First-principles data

When SrCaAuSb in F-43m, no. 216 is calculated with r²SCAN (remark: without LO-TO splitting), the maximum zone-center phonon frequency (no LO-TO splitting) is 149 1/cm.